Simulation summary

formula & symmetry & system & functional & remark & result & lab value \\
\hline
TiCuAl2 & P4/mmm, no. 123 & - & r2SCAN & - & formation enthalpy -0.41 eV atom⁻¹ & - \\
FeGa & R-3m & - & r2SCAN & - & ρ 7.85 g/cm³; formation energy with respect to competing phases 12 meV/atom; cohesive energy (E_coh) 3.86 eV atom⁻¹; density of states at the Fermi energy 0.48 per eV per atom & - \\
Bi3InO6 & R-3, no. 148 & - & derived from the study of a defect (r2SCAN, against HSE06's band edges), and from the study of self-trapping (r2SCAN, with the carrier's self-interaction removed) & - & energy to replace an electron hole with H⁺ -0.69 eV & - \\
LiLa2Ge3 & Fmmm & - & r2SCAN+rVV10 & - & formation enthalpy -0.85 eV atom⁻¹ & - \\
K2Mg3SiP4 & Ibam & - & the study of doping limits (r2SCAN, against HSE06's band edges) & - & p-type doping limit above the VBM 0.24 eV; E_CBM − E_pin for n-type doping 0.656 eV & - \\
Ti4ZnN2(1 3 0) surface & Cmcm, no. 63 & - & r2SCAN & on (130), next to Ti & r2SCAN NH3* dissociation barrier 0.57 eV; NH3 dissociation TS energy (r2SCAN) -0.562 eV & - \\
AlWCl8(1 1 0) surface & Cmcm, no. 63 & - & r2SCAN & - & E_ad of H using r²SCAN 0.85 eV; E_ad of S using r²SCAN 0.90 eV; difference in adsorption energies (H minus S) at the r²SCAN level -0.06 eV & - \\
Y5SnS4 & I4/m, no. 87 & - & r2SCAN+rVV10 & - & shear elastic modulus 51 GPa; Young modulus 128 GPa & - \\
HgZn2Se3 & Imm2, no. 44 & - & r2SCAN & - & ionisation energy of a hydrogen-like donor 6.2 meV; a_B* of a hydrogen-like donor 86.8 angstrom; total (electronic + ionic) dielectric constant ε_0 for screening of a point charge 13.4 & - \\
FeCo6 & C2/m & - & the RPA on formation and cohesion (on r2SCAN's orbitals) & from ferromagnetic hcp Co & RPA formation energy -0.01 eV atom⁻¹ & - \\
Ba5SrLa2Fe4O15 & Cc, no. 9 & neutral O vacancy (VO) & r2SCAN+U & - & vacancy-induced change in total magnetic moment 0.00 Bohr magnetons & - \\
Ti2AuBe2(0 0 1) surface & P4/mbm, no. 127 & - & r2SCAN & - & specific surface energy 2.39 J m-2 & - \\
LaPt4B(11-23) surface & P6/mmm, no. 191 & - & r2SCAN & - & specific surface energy 1.59 J m-2 & - \\
ZrTiAs(0 0 1) surface & Pnma, no. 62 & - & r2SCAN+rVV10 & - & specific surface energy 2.15 J m-2 & - \\
hexagonal YGaO3 & P6_3cm, no. 185 & - & r2SCAN & - & formation enthalpy -2.99 eV atom⁻¹ & - \\
Nb5Te2 & I4/mmm, no. 139 & - & r2SCAN+rVV10 & - & net spin moment 0.00 Bohr magnetons per atom & - \\
scheelite strontium tungstate & I4_1/a, no. 88 & - & an optimally tuned hybrid with spin-orbit coupling & - & computed bandgap energy 7.21 eV & - \\
Sn7MoO16 & C2, no. 5 & - & PBEsol & - & B_0 176 GPa & - \\
Pd5TlAs(1 1 2) surface & P4/mmm, no. 123 & - & r2SCAN & - & E_ad (intact H2S, r2SCAN) -0.87 eV & - \\
anti-NiAs-type rhodium monoboride(10-11) surface & - & - & r2SCAN & - & specific surface energy 2.03 J m-2 & - \\
Cu2FeGeSe4 & I-42m & - & r2SCAN & - & ρ 5.48 g/cm³; formation energy with respect to competing phases 13 meV/atom; cohesive energy (E_coh) 3.63 eV atom⁻¹ & density 5.47 g/cm³ (tetragonal, calculated from X-ray cell) \\
Sr2CaP4 & Fdd2, no. 43 & - & r2SCAN & - & minimum swap energy ΔE_swap over pairs of unlike atoms 0.07 eV & - \\
Ag3ScCl6 & R-3 & - & HSE06 & - & computed bandgap energy 4.30 eV & - \\
lithium calcium silicate & I-42m, no. 121 & neutral O vacancy (VO) & r2SCAN & - & vacancy-induced change in total magnetic moment 0.00 Bohr magnetons & - \\
MgHgZn2S4 & I-42m & - & G0W0 with spin-orbit coupling & - & computed bandgap energy 3.05 eV & - \\
rock-salt holmium monotelluride & Fm-3m, no. 225 & without spin polarization & r2SCAN+rVV10 & 4f levels left out & computed bandgap energy 0.00 eV & - \\
holmium chromite(3 0 1) surface & Pnma, no. 62 & - & r2SCAN+U & may be polar & specific surface energy 1.96 J m-2 & - \\
YPd & Cmcm, no. 63 & - & r2SCAN & - & shear elastic modulus 28 GPa; Young modulus 77 GPa & - \\
matlockite-type barium fluoroiodide & P4/nmm, no. 129 & - & HSE06 & - & computed E_g (direct) 4.98 eV & - \\
telluronevskite (Bi3TeSe2) & - & (0001) facet & r2SCAN+rVV10 & - & electron work function 4.48 eV & - \\
MgCoAs2O7 & P2_1/c, no. 14 & - & r2SCAN+U & - & computed bandgap energy 3.08 eV & - \\
ZnGaSnBi3(0 0 1) surface & Imm2, no. 44 & - & r2SCAN+rVV10 & - & specific surface energy 0.44 J m-2 & - \\